Calculated properties

Cs2MgH4 (I4/mmm, no. 139); r2SCAN+D4; formation energy -0.4 eV/atom
BeCd2Te3 (P3m1, no. 156), +2.4% biaxial strain in the (0001) plane, other dimensions held; GW (G0W0@r2SCAN); calculated band gap 2.0 eV
LiScNiPb (F-43m, no. 216); rVV10; softest optical mode frequency at q = 0 (negative if unstable) 142.9 cm-1
Ga5As4Sb (R3m, no. 160), at 6 GPa; GGA-PBEsol (remark: without LO-TO splitting); ω_max(Γ) 289 cm-1
LaAg4Al2 (I4/mmm, no. 139); GGA-PBEsol; softest optical mode frequency at q = 0 (negative if unstable) 44.89 cm-1; phonon-induced electrical resistivity parallel to the basal plane at 300 K 23.12 μΩ cm; phonon-limited resistivity along the c axis at 300 K 17.79 μΩ cm; λ 0.385; electron MFP at 300 K 7.811 nm
GaAl3Sb3As (Pmm2, no. 25), -0.75% biaxial strain in the (100) plane; SevenNet-l3i5 (machine-learned potential) (remark: without LO-TO splitting); ω_max(Γ) 308 cm-1
NaHCl2 (Pnnm, no. 58); r2SCAN+D3(BJ)-ATM; V/N 20 A^3/atom
Ta2MoVS8 (Pmm2, no. 25); HSE06+D3(BJ); calculated band gap 0.0 eV
In3Al2PSb4 (R3m, no. 160), +3% biaxial strain in the (0001) plane, other dimensions held; GGA-PBEsol; energy difference ΔE with respect to the unstrained lattice 19.18 meV atom⁻¹; mean in-plane stress (negative in compression) 3.141 GPa
SrCaMgGa (F-43m, no. 216); GGA-PBEsol; softest optical mode frequency at q = 0 (negative if unstable) 83.89 cm-1; λ 0.640; electron MFP at 300 K 3.900 nm
YScIn2N4 (Cmmm, no. 65); MACE-MPA-0 (machine-learned potential); softest optical mode frequency at q = 0 (negative if unstable) 102.0 cm-1
Co2Ir (P-6m2, no. 187); PET-OMat-S (machine-learned potential) (remark: not the ground state); softest optical mode frequency at q = 0 (negative if unstable) 61.03 cm-1